{"formula": "scandium sesquitelluride(010) surface", "sg": "P21/m", "case": "d_slab = 10.1 Å", "xc": "revTPSS", "electron affinity [eV]": 4.46}
{"formula": "Hg3 S2 Se1(11-20) surface", "sg": "P3m1", "case": "d_slab = 8.4 Å", "xc": "GGA-PBEsol", "remark": "doubtful: the cells may differ in a second way, such as a distortion that only some of them made, so their differences needn't come from the stated change", "electron affinity [eV]": 4.79}
{"formula": "Cd1 Mg1 Te5 Zn3(11-20) surface", "sg": "R3m", "case": "d_slab = 4.4 Å", "xc": "GGA-PBEsol", "electron affinity [eV]": 3.14}
{"formula": "H3 Li1 Mg1(11-20) surface", "sg": "R-3", "case": "d_slab = 7.4 Å", "xc": "HSE", "electron affinity [eV]": 1.67}
{"formula": "Br2 Se1 Sr2", "sg": "R-3m", "case": "sheet, layer count 3", "xc": "r²SCAN+D3(BJ)", "electron affinity [eV]": 3.11}
{"formula": "MgZn2Se2Te", "sg": "Cm", "case": "(010) surface, 6.2 Å film", "xc": "r²SCAN", "electron affinity [eV]": 3.33}
{"formula": "K2NiO2", "case": "(110) film, about 11 Å thick, with Co for the outermost Ni", "xc": "r²SCAN", "electron affinity [eV]": 2.75}
{"formula": "Ba2 O2 S2 Si1(010) surface", "sg": "P21/m", "case": "d_slab = 9.1 Å", "xc": "HSE", "electron affinity [eV]": 1.83}
{"formula": "Ga2Al2NP3", "sg": "R3m", "case": "(11-20) surface, 3.7 Å film", "xc": "HSE", "electron affinity [eV]": 3.21}
{"formula": "ordered ZnSe0.2Te0.8(100) surface", "sg": "I-4m2", "case": "d_slab = 8.5 Å", "xc": "GGA-PBEsol", "electron affinity [eV]": 3.58}
{"formula": "Bi2S2Te", "sg": "R-3m", "case": "sheet, 2 layers", "xc": "rVV10", "electron affinity [eV]": 5.24}
{"formula": "Ag1 Cd2 Ga1 O4(100) surface", "sg": "I-42m", "case": "d_slab = 5.1 Å", "xc": "r²SCAN+D3(BJ)", "electron affinity [eV]": 5.23}